Cu6SnSi (space group Pmm2) was studied in PBEsol, where its ΔEf equals -0.05 eV per atom.
Ge7 Sn1 (space group P-43m) was studied in PBE+D2 (remark: doubtful: it includes the strain energy of another functional's geometry), where its ΔEf equals 0.03 eV per atom.
Al3 N2 P1 (space group Imm2) was studied in PBE+D3(BJ) (remark: doubtful: it includes the strain energy of another functional's geometry), where its ΔEf equals -0.96 eV per atom.
Within PBE, Fe3NiP4 (space group Cm) is found to have a ΔEf of -0.36 eV per atom.
Within PBEsol, Al3 Ni1 Ru4 Ti2 (space group P4mm) is found to have a ΔEf of -0.69 eV per atom.
Within PET-MAD-S 1.6 (machine-learned potential), HfZrSiGe (space group Pm) is found to have a ΔEf of -0.85 eV per atom.
Mn1 S2 (space group Fd-3m) was studied in r2SCAN (remark: doubtful: it includes the strain energy of another functional's geometry), where its ΔEf equals -0.81 eV per atom. In experiments on Mn1 S2 (Pa-3), the formation enthalpy is -53.5 kcal/mol (298 K).
Cd2SO (space group P4/mmm) was studied in PBE (remark: doubtful: it includes the strain energy of another functional's geometry), where its ΔEf equals -0.59 eV per atom.
Within PBE+D3(BJ), S3 Sn1 Te1 W1 (space group P-6m2) is found to have a ΔEf of -0.44 eV per atom.
Cd1 Sb1 (space group F-43m) was studied in r2SCAN (remark: doubtful: it includes the strain energy of another functional's geometry), where its ΔEf equals 0.16 eV per atom. When Cd1 Sb1 (Pbca) is measured, the formation enthalpy is -15.1 kJ/mol, or -0.0781 eV/atom (298 K).
MoWSSe3 (space group P3m1) was studied in rSCAN (remark: doubtful: it includes the strain energy of another functional's geometry), where its ΔEf equals -0.76 eV per atom.
Co1 F6 La1 (space group P42/mcm) was studied in PBE+U, where its ΔEf equals -3.31 eV per atom.
Within MACE-MPA-0 (machine-learned potential), Cl1 I1 O2 Rb6 (space group P4/mmm) is found to have a ΔEf of -1.35 eV per atom.
Within PBE, fluorite-type RuO2 (remark: doubtful: it includes the strain energy of another functional's geometry) is found to have a ΔEf of -0.81 eV per atom. As measured, RuO2 (P42/mnm) has a formation enthalpy of -72.8 kcal/mol (298 K).
Within LDA, Al1 Mn2 V1 (space group P42/mmc) (remark: doubtful: it includes the strain energy of another functional's geometry) is found to have a ΔEf of -0.25 eV per atom.
Within PBEsol, Nd2 O5 Se1 Ti2 (space group P4/mmm) is found to have a ΔEf of -2.81 eV per atom.